Computed values

* Zn$_5$CrNi$_2$O$_8$ (P4/mmm): r2SCAN density 6.721 g/cm³, mean distance to the nearest neighbour 2.083 Å, lattice constant a 4.279 Å, lattice constant c 8.424 Å, mean distance from the Zn site to its 6 nearest neighbours 2.129 Å
* Sn$_6$H$_{16}$O$_4$P$_2$ (P$\bar{1}$), +0.75% biaxial strain in the (100) plane: HSE06+D3 mean electron mass 0.59 electron masses